Computed values

r2SCAN ΔSCF gives an O atom (neighbours Ga at 1.88 Å (which has 4 O), Zn at 2.00 Å (4 O), Zn at 2.06 Å (4 O), In at 2.37 Å (7 O)) in amorphous phase of In-Ga-Zn-O with 1:2:1 cation stoichiometry (pristine structure from quench run 5) (remark: not checked against measurements; a learned potential made the glass) an O 1s binding energy relative to the average for oxygen in the defect-free film of -0.30 eV.
rev-vdW-DF2 predicts that adsorbed AlH(CH3) on the Al/Ni-terminated (110) surface of NiAl at a cyclopentadienyl precoverage of 2.4 nm⁻² (surface cell area 1.64 nm²) (remark: the search may have missed a lower arrangement of the layer) has a shortest Al-Ni distance (adsorbate Al, surface Ni) of 2.33 Å, a d_min(Al_ads-Al_surf) of 2.75 Å, a shortest H-Ni distance (adsorbate H, surface Ni) of 1.55 Å, an aluminum–carbon bond length in the adsorbate of 1.97 Å, a carbon–hydrogen bond length in the adsorbate of 1.10 Å and an aluminum–hydrogen bond length in the adsorbate of 1.87 Å.
r²SCAN gives the point defect Rh_Si in Ti5Si3 (P63/mcm, #193) (remark: not checked against measurements) a solution energy of Rh relative to bulk Rh and bulk Si of 1.22 eV.
HISS gives the H_i-V_O associate in HfZrO4 (Pc, #7) (O site, CN = 2 Hf + 1 Zr, ⟨d⟩ = 2.11 Å, M = 1 μB (q = +2) and 0 μB (q = +1), metastable geometry for q = +1) (remark: one charge is never the lowest (negative U); the pair isn't bound at some charges; the host also self-traps holes; such values missed their lab check) a free-to-bound emission linewidth at 0 K (hole capture in charge state +1) of 0.50 eV.
HSE06 on r2SCAN+rVV10 geometries predicts that AgLaP2S6 (monolayer, CuInP2S6-type) (relaxed from a polar start, dipole down) (remark: not checked against measurements; another form is lower than the polar one) has a valence band maximum relative to the vacuum above (at M) of -7.115 eV and a CBM energy at the K point referenced to the top-surface vacuum level of -3.739 eV.
GGA-PBEsol gives the band of the C-C stretch of CH3 bonded to C (mixed with the skeletal bend at C bonded to three C and Hf; 2 modes per cell) at the reacting site after the step Si-H* + Hf(MeCp)2Me(OMe) → Si-Hf(MeCp)2(OMe)* + CH4 on Si(100)-(2×1), with one H on each dimer atom (1.2 nm² cell) (remark: the product may have lower forms) a harmonic band position averaged over modes with intensities as weights of 629 cm⁻¹.
DD-PBE0 on HSE06 geometries predicts that the V_Si-B_Si associate in 3C-SiC (3C polytype, charge -1, spin 1, about Cs symmetry, nucleus: Si with 4 C at 1.84 to 1.90 Å, 1.84 Å from the atom with the most spin) (remark: the ground state is unsure; may be spin-contaminated) has a spin density integrated over the atom's Voronoi cell of 0.009 electrons.
HSE06 (partly with r2SCAN force constants) + T-matrix and Boltzmann transport predicts that the point defect Fe_i in beta-Ga2O3 (C2/m, #12) (charge state +3, 5 unpaired electrons, free-carrier scattering neglected, defect concentration 1 × 10²⁰ cm⁻³) (remark: the same calculation in r2SCAN missed its lab check on dopants that give free carriers; the defect's scattering is probably a little low; leaves out scattering by the defect's spin or reorientation; the longest shear waves are probably too slow; rough, as a distortion around the defect is nearly unstable) has an average defect scattering rate of 1 THz phonons from the force-constant difference alone of 4.4 ns⁻¹.